Computed values

According to HISS, silicon-site aluminum (Al_Si) in zircon (ZrSiO4) (net spin 2 μB at charge +1 and 1 μB at charge 0) (remark: the same atoms are lower as another defect; such values missed their lab check) has a classical (Franck-Condon) emission energy for radiative electron capture at charge +1 of 5.21 eV and a Franck-Condon photoionization energy for hole release from charge +1 of 2.21 eV. According to PBEsol + non-self-consistent spin-orbit coupling on rescaled r2SCAN geometries, a free-standing (111) nanofilm (thickness 1.19 nm) of cubic Au [No. 225] (5 atomic layers, with 6.8 O atoms/nm² adsorbed in an ordered layer on the top face, 300 K, current along [1-21]) (remark: not checked against measurements; partly reconstructed from the ideal cut) has a ballistic conductance per unit width for a Fermi level shift of -0.2 eV of 9.73 G₀/nm, a ballistic conductance per unit width for a Fermi level shift of -0.1 eV of 9.65 G₀/nm, a ballistic conductance per unit width for a Fermi level shift of +0.1 eV of 9.14 G₀/nm and a ballistic conductance per unit width for a Fermi level shift of +0.2 eV of 9.31 G₀/nm.